Computed values

rev-vdW-DF2 predicts that ordered HfGa0.75Al0.25 (Pmmm, orthorhombic) (remark: doubtful: it includes the strain energy of another functional's geometry) has an enthalpy of formation of -0.39 eV/atom.
PBEsol predicts that a nanosheet of GeBiSbTe4 (uniaxial Δa/a_0 = -1.5%, with a the shortest lattice vector) has an a-axis lattice constant of 4.164 Å, a unit cell dimension b of 7.360 Å, an average nearest-neighbor distance of 2.947 Å, a vertical height h between the lowest and highest atoms of 11.10 Å, a minimum distance from Te to its nearest neighbors of 2.790 Å and a longest Te bond length in the first coordination shell of 3.216 Å.